{"compound": "high-BaSi₂O₅", "system": "As-for-Si substitution (As_Si), site 8f at 0.07 0.11 0.77", "method": "r2SCAN with HSE06 band edges", "remark": "further charges may be stable", "PL FWHM (300 K, hole capture, initial charge -1) [eV]": 0.78}
{"compound": "CuTiPSe5", "space_group": "P-1", "system": "Br on Se's site, site 2i at 0.06 0.23 0.53", "method": "r2SCAN+rVV10 with HSE06 band edges", "spectral width of the emission at room temperature (e⁻ capture, initial q = +1) [eV]": 0.25}
{"compound": "Dy2ZnS4", "space_group": "Pnma", "system": "interstitial Dy", "method": "r2SCAN with HSE06 band edges", "remark": "further charges may be stable", "PL FWHM (300 K, hole capture, initial charge +2) [eV]": 0.35}
{"compound": "Rb1 S2 Y1", "space_group": "R3̄m, #166", "system": "S-site vacancy (V_S)", "method": "r2SCAN+rVV10 with HSE06 band edges", "remark": "further charges may be stable", "PL FWHM (300 K, hole capture, initial charge +1) [eV]": 0.47}
{"compound": "O2 Rb1 Sm1", "space_group": "R3̄m, #166", "system": "O-site vacancy (V_O)", "method": "r2SCAN with HSE06 band edges", "remark": "further charges may be stable", "PL FWHM (300 K, hole capture, initial charge +1) [eV]": 0.51}
{"compound": "Cs2 F6 Hf1", "space_group": "P3̄m1, #164", "system": "interstitial F (Fᵢ)", "method": "r2SCAN with HSE06 band edges", "remark": "further charges may be stable", "spectral width of the emission at room temperature (e⁻ capture, initial q = 0) [eV]": 0.98}
{"compound": "O9 P2 Ti2", "space_group": "P1̄, #2", "system": "Al-for-Ti substitution (Al_Ti), site 2i at 0.14 0.38 0.31", "method": "r2SCAN with HSE06 band edges", "remark": "further charges may be stable", "spectral width of the emission at room temperature (e⁻ capture, initial q = 0) [eV]": 0.90}
{"compound": "La2 O7 Si2", "space_group": "C2/m, #12", "system": "Zr-for-La substitution (Zr_La)", "method": "r2SCAN with HSE06 band edges", "remark": "further charges may be stable", "PL FWHM (300 K, hole capture, initial charge 0) [eV]": 0.74}
{"compound": "CaFe2O4-type SrY₂O₄", "system": "Mg-for-Y substitution (Mg_Y), site 4c at 0.08 0.25 0.39", "method": "r2SCAN with HSE06 band edges", "spectral width of the emission at room temperature (e⁻ capture, initial q = 0) [eV]": 0.65}
{"compound": "F1 K3 O4 Se1", "space_group": "I4/mcm, #140", "system": "S-for-O substitution (S_O)", "method": "r2SCAN with HSE06 band edges", "remark": "further charges may be stable", "spectral width of the emission at room temperature (e⁻ capture, initial q = +1) [eV]": 0.78}
{"compound": "O8 Sn1 Te3", "space_group": "Ia3̄, #206", "system": "Sb-for-Sn substitution (Sb_Sn)", "method": "r2SCAN with HSE06 band edges", "PL FWHM (300 K, hole capture, initial charge -1) [eV]": 0.68}
{"compound": "HfGeO4", "space_group": "I41/a", "system": "Nb on Hf's site", "method": "HSE06", "PL FWHM (300 K, hole capture, initial charge 0) [eV]": 0.63}